Compound & Space group & System & Functional & Remark & Result \\
\hline
Ga5P2As3 & Cm & neutral As vacancy (site 1 of 2), 30-atom cell & PBE0 & doubtful & net spin moment of the cell 0.500 μB; largest spin moment on one atom 0.085 μB \\
orthorhombic ordered Sn$_{0.5}$Si$_{0.5}$O$_{2}$ & C222$_{1}$ & - & MACE-MPA-0 (machine-learned potential) & without LO-TO splitting & highest zone-center phonon 990 cm-1 \\
YInB2N4 & Cm & (010) surface, 5.8 Å film & PBEsol & - & ionization potential 4.23 eV \\
tetragonal CsHK$_{2}$Te & P4/mmm & - & PBEsol & doubtful: the cell and its end members may not have kept one structure & energy of mixing from K3TeH and Cs3TeH in the Pm-3m structure 35.34 meV/atom \\
In2Ga4SeS5 & - & neutral S vacancy (site 1 of 5) in a sheet, 36-atom cell & r2SCAN & - & height between the outermost atoms 5.133 Å; mean outward shift of the defect site's first shell of neighbours -0.162 Å; largest shift of a host atom 0.382 Å \\
tetragonal Co$_{2}$ScSi$_{2}$(100) & I4/mmm & 5.6 Å film & PBEsol & - & work function 4.53 eV \\
Ba2ZrTiO6 & Amm2 & Sr substituting for Ba, 1 in 8 & PBEsol & - & lattice constant a 8.045 Å; lattice constant b 5.820 Å; lattice constant c 5.861 Å; mean distance from the doped site to its 12 nearest neighbours 2.875 Å; change in volume per atom -0.573 % \\
beta-AgMgSb & - & $\mathrm{Si_{Sb}}$ center, 1 in 8 & PBE & - & substitution energy 1.00 eV \\
1T-SSeSn & - & 2D sheet, 4 layers & PBE+D3(BJ) & doubtful & electron affinity 5.02 eV \\
tetragonal AlLaTe$_{3}$ & I-4m2 & - & PBE+D3(BJ) & - & computed band gap 0.00 eV \\
tetragonal niobium arsenide & I4$_{1}$md & $\mathrm{Mo_{Nb}}$ center, 1 in 18 & PBEsol & - & substitution energy 0.94 eV \\
orthorhombic Ba$_{3}$CaN$_{4}$Zn$_{2}$ & Amm2 & - & PBE & - & volume 21.5 Å³/atom \\